Within N12, the ordered InP0.5Sb0.5(1 1 0) surface (space group Amm2, orthorhombic) (6.4 Å film) is found to have a vacuum work function of 3.97 eV.

Within DFT-r2SCAN, Ru3CoRh2Al6 (space group Cmmm, orthorhombic) is found to have a lattice parameter a of 4.184 Å, a unit-cell edge length b of 12.55 Å and a unit cell dimension c of 5.921 Å.

Within PET-MAD-S 1.6 (machine-learned potential), a neutral In vacancy (V(In)) in CaIn2Ga2 (space group I4/mmm, tetragonal) (25-atom cell, from the pure elements) is found to have a formation energy of 0.40 eV.

Si on the Ga site (Si(Ga)) in ordered In0.5Ga0.25Al0.25As (space group I-42m, tetragonal) (1 in 5) was studied in r2SCAN+rVV10 (remark: doubtful), where its substitution energy E_sub equals 1.53 eV.

Sn on the Si site (Sn(Si)) (next to 3 Pd, 1 Si and 5 Ti) in Ti2PdSi2 (space group C2/m, monoclinic) (1 in 12) was studied in SG4, where its substitution energy E_sub equals 2.07 eV.

Within HSEsol, neutral antisite Ga on the Ag sublattice (Ga(Ag)) in Au5AgGa (space group P4/mmm, tetragonal) (28-atom cell) is found to have an electronic density of states near the Fermi level (within about 0.4 eV) of 0.259 states/eV per atom.

Within DFT-HSE06, Mg3HfTiMnN6 (space group C2, monoclinic) is found to have a hole effective mass m_h* harmonically averaged over directions of 0.524 m_0 and a maximum local spin moment of 3.157 μ_B.

Within OFR2, Ti2TaZn (space group P4/mmm, tetragonal) (remark: doubtful: it includes the strain energy of another functional's geometry) is found to have a formation energy of -0.07 eV/atom.